{"compound": "tetragonal Na2MnSiSe4", "space_group": "No. 81", "method": "GW (G0W0 from r2SCAN)", "computed widest band gap in the vicinity of the Fermi level [eV]": 3.274, "computed HOMO-LUMO gap [eV]": 3.274}